Computed values

Formula  Space group  Case  Functional  Remark  Result
AlBAs2  P1  neutral H interstitial, 24-atom cell, from the pure elements  HSE06  doubtful: it includes the strain energy of another functional's geometry  formation energy 1.59 eV
ordered Cs₀.₇₅Na₀.₂₅Te(010) surface  Immm, orthorhombic  d_slab = 9.7 Å  HISS+SOC  -  theoretical band gap 0.00 eV
Cr1 Mo1 V2(110) surface  Fm-3m, cubic  d_slab = 8.4 Å  r2SCAN+rVV10  -  density of states within about 0.2 eV of the Fermi level 1.024 states/eV per atom
C2 Mo1 Ta1 V1  R3m, rhombohedral  neutral Va_Mo, relative to the pure elements, supercell of 35 atoms  PET-MAD-S 1.6 (machine-learned potential)  -  formation energy 3.26 eV
O5 Ti4  I4/m, tetragonal  In_Ti, on 1 of 16 sublattice sites  GGA-PBEsol  -  substitution energy 5.28 eV
Nb1 S6 Sn1 W1  Cm, monoclinic  atomically thin sheet, thickness 1 layer  HSE06+D3(BJ)  -  work function 5.94 eV
Co1 Fe1 Si1(010) surface  Pnma, orthorhombic  d_slab = 3.7 Å  HSE06  -  theoretical band gap 0.00 eV
Al4 Ga4 N7 P1  Cm, monoclinic  neutral Pᵢ, relative to the pure elements, supercell of 32 atoms  r2SCAN+D3(BJ)-ATM  -  formation energy 5.23 eV
L12 TaRh₃  -  Nb_Rh, on 1 of 24 sublattice sites  HSE06  doubtful: it includes the strain energy of another functional's geometry  substitution energy 1.09 eV
Al9 Mo3 Ti4  P4/mmm, tetragonal  -  HSEsol  -  density of states within about 0.4 eV of the Fermi level 0.452 states/eV per atom
Sc7InN8  Pmmm  neutral In-on-Sc antisite (site 1 of 4), 32-atom cell, from the pure elements  r2SCAN+D3(BJ)-ATM  -  formation energy 4.81 eV
Bi1 O6 Sc1 Zn2  R3, rhombohedral  neutral Sc_Zn (site 1 of 2), supercell of 40 atoms  vdW-DF-C09  -  net spin moment of the cell 0.926 μB; largest spin moment on one atom 0.152 μB